First-principles data

- (100)-oriented ThCr2Si2-type HoFe2Si2 surface [I4/mmm, #139], 3.9 Å thick layer: MACE-MPA-0 (machine-learned potential) specific surface energy 2.00 J/m2
- Ir6Al2B [Fm-3m], (111) surface, 4.5 Å film: PET-OMAD-S (machine-learned potential) specific surface energy 2.39 J/m2
- cubic NaNbO3: DFT-PBEsol theoretical band gap 1.62 eV [measured: band gap 3.29 eV (cubic perovskite)]
- CoPd [P3m1, #156], Ir atom occupying a Co lattice site (site 3 of 3), 16.7% Ir-doped: PBEsol+DMFT largest long-lived d-shell local moment in the paramagnetic state 1.792 μB, maximum instantaneous local moment of a d shell 1.958 μB
- ZrGe2O6 [C2/c, #15], Sc atom occupying a Zr lattice site, 1 out of 4: hybrid DFT (HSE06) (remark: doubtful: the cell may not be fully relaxed) theoretical widest band gap in the vicinity of the Fermi level 5.129 eV, theoretical energy separation between the highest filled and lowest empty states 0.594 eV, largest on-site spin moment 0.365 μB
- (100)-oriented KNaNbOF5 surface [P4/nmm, #129], 6.0 Å thick layer: hybrid DFT (HSE06) ionization potential (IP) 9.36 eV
- Tl2LiAgI2Cl2 [Pmm2, #25]: vdW-DF-C09 enthalpy of formation -1.10 eV atom⁻¹
- CaAl2Te4 [I422, #97], Sb atom occupying a Te lattice site, 1 out of 16: DD-r²SCANH (remark: doubtful) theoretical widest band gap in the vicinity of the Fermi level 1.144 eV
- Mo2Se3Te, neutral Te vacancy in a sheet, 36-atom cell: DFT-PBEsol (remark: doubtful) ionization potential (IP) 5.43 eV
- (100)-oriented YScSi surface [I4/mmm, #139], 8.3 Å thick layer: LDA (VWN) theoretical band gap 0.00 eV
- CsRbOsO4 [I-4], Ca substituting for Rb, 1 in 4: DFT-PBEsol total magnetic moment per cell 0.991 μB, largest on-site spin moment 0.100 μB
- Ta3V7Ge6 [P-62m, #189]: DFT (r2SCAN) electronic DOS in a window of about ±0.4 eV centered on the Fermi energy 0.623 states/eV per atom